Mn2TaAs2F3 (Amm2, orthorhombic) by r2SCAN+rVV10 → spin polarisation of the current along its most favourable direction 0.0 %, maximum altermagnetic spin splitting 0.00 eV, average altermagnetic spin splitting 0.000 eV, altermagnetic (AM) stabilisation energy ΔE = min(E_non-AM) − min(E_AM) -0.8 meV per magnetic atom
NaCuMnS2 (P3m1) by r2SCAN → spin polarisation of the current along its most favourable direction 0.0 %, maximum altermagnetic spin splitting 0.00 eV, average altermagnetic spin splitting 0.000 eV
Li2MnFeO4 (P-421m, tetragonal) by r2SCAN+U → spin polarisation of the current along its most favourable direction 0.0 %, maximum altermagnetic spin splitting 0.00 eV, average altermagnetic spin splitting 0.000 eV, altermagnetic (AM) stabilisation energy ΔE = min(E_non-AM) − min(E_AM) -13.2 meV per magnetic atom
SrCuMnF7 (C2/c, monoclinic) by r2SCAN → spin polarisation of the current along its most favourable direction 0.0 %, maximum altermagnetic spin splitting 0.00 eV, average altermagnetic spin splitting 0.000 eV, altermagnetic (AM) stabilisation energy ΔE = min(E_non-AM) − min(E_AM) -9.8 meV per magnetic atom
CsCr2S2F (P4/mmm, tetragonal) by r2SCAN+rVV10 → spin polarisation of the current along its most favourable direction 20 %, maximum altermagnetic spin splitting 1.23 eV, average altermagnetic spin splitting 0.357 eV, altermagnetic (AM) stabilisation energy ΔE = min(E_non-AM) − min(E_AM) 4.1 meV per magnetic atom
Cr2F5 (C2/c, monoclinic) by r2SCAN+U → spin polarisation of the current along its most favourable direction 0.0 %, maximum altermagnetic spin splitting 0.00 eV, average altermagnetic spin splitting 0.000 eV, altermagnetic (AM) stabilisation energy ΔE = min(E_non-AM) − min(E_AM) -0.5 meV per magnetic atom
montroseite VO(OH) by r2SCAN → spin polarisation of the current along its most favourable direction 0.0 %, maximum altermagnetic spin splitting 0.00 eV, average altermagnetic spin splitting 0.000 eV, altermagnetic (AM) stabilisation energy ΔE = min(E_non-AM) − min(E_AM) -115.5 meV per magnetic atom
K2NbH6 (P-62m) by r2SCAN → spin polarisation of the current along its most favourable direction 0.0 %, maximum altermagnetic spin splitting 0.00 eV, average altermagnetic spin splitting 0.000 eV
MnScF6 (C2/c, monoclinic) by r2SCAN+U → spin polarisation of the current along its most favourable direction 0.0 %, maximum altermagnetic spin splitting 0.00 eV, average altermagnetic spin splitting 0.000 eV, altermagnetic (AM) stabilisation energy ΔE = min(E_non-AM) − min(E_AM) -6.4 meV per magnetic atom
β-ReCl4 (P2/c) by r2SCAN+rVV10 → spin polarisation of the current along its most favourable direction 0.0 %, maximum altermagnetic spin splitting 0.00 eV, average altermagnetic spin splitting 0.000 eV, altermagnetic (AM) stabilisation energy ΔE = min(E_non-AM) − min(E_AM) -5.9 meV per magnetic atom
BaRuO2N (Imma, orthorhombic) by r2SCAN → spin polarisation of the current along its most favourable direction 0.0 %, maximum altermagnetic spin splitting 0.00 eV, average altermagnetic spin splitting 0.000 eV
MnNb2S4 (Pnnm, orthorhombic) by r2SCAN+rVV10 → spin polarisation of the current along its most favourable direction 0.0 %, maximum altermagnetic spin splitting 0.00 eV, average altermagnetic spin splitting 0.000 eV, altermagnetic (AM) stabilisation energy ΔE = min(E_non-AM) − min(E_AM) -54.4 meV per magnetic atom
Ni5TiO2F10 (P-421m, tetragonal) by r2SCAN+U → spin polarisation of the current along its most favourable direction 0.0 %, maximum altermagnetic spin splitting 0.00 eV, average altermagnetic spin splitting 0.000 eV, altermagnetic (AM) stabilisation energy ΔE = min(E_non-AM) − min(E_AM) -4.8 meV per magnetic atom
Rb2FeO4 (Pnma) by r2SCAN+U → spin polarisation of the current along its most favourable direction 0.0 %, maximum altermagnetic spin splitting 0.00 eV, average altermagnetic spin splitting 0.000 eV, altermagnetic (AM) stabilisation energy ΔE = min(E_non-AM) − min(E_AM) -0.7 meV per magnetic atom
Rb2CuMgF6 (Pmmm, orthorhombic) by r2SCAN → spin polarisation of the current along its most favourable direction 0.0 %, maximum altermagnetic spin splitting 0.00 eV, average altermagnetic spin splitting 0.000 eV, altermagnetic (AM) stabilisation energy ΔE = min(E_non-AM) − min(E_AM) -1.5 meV per magnetic atom
RbAgCuF5 (C2/c, monoclinic) by r2SCAN → spin polarisation of the current along its most favourable direction 99 %, maximum altermagnetic spin splitting 0.36 eV, average altermagnetic spin splitting 0.091 eV